Calculations on 1T-VCl2 (space group P-3m1) with PBE+D3(BJ) (remark: not the ground state) yield a crystal density of 3.203 g/cm^3, an average nearest-neighbor distance ⟨dNN⟩ of 2.472 angstrom, a unit-cell parameter a of 3.607 angstrom, a length of lattice vector c of 5.607 angstrom and an average nearest-neighbor distance at the 3-coordinate Cl site of 2.472 angstrom. As measured, it has a density of 3.09 g/cm³ (hexagonal) and a = 3.601, c = 5.835 Å (CdI2 type). With DFT-PBE, we obtain for Zr2TaC3 (space group P-3m1) a crystal density of 8.932 g/cm^3, an average nearest-neighbor distance ⟨dNN⟩ of 2.294 angstrom, a unit-cell parameter a of 3.268 angstrom, a length of lattice vector c of 8.030 angstrom and an average nearest-neighbor distance at the 6-coordinate Ta site of 2.261 angstrom. Calculations on Pd9Al2Ge (space group P-3m1) with DFT-PBEsol yield a crystal density of 10.47 g/cm^3, an average nearest-neighbor distance ⟨dNN⟩ of 2.701 angstrom, a unit-cell parameter a of 5.454 angstrom, a length of lattice vector c of 6.674 angstrom and an average nearest-neighbor distance at the 12-coordinate Pd site of 2.726 angstrom. Calculations on BaPbTiO4 (space group I4mm) with DFT-PBEsol yield a crystal density of 7.394 g/cm^3, an average nearest-neighbor distance ⟨dNN⟩ of 2.153 angstrom, a unit-cell parameter a of 3.939 angstrom, a length of lattice vector c of 13.21 angstrom and an average nearest-neighbor distance at the 9-coordinate Pb site of 2.735 angstrom.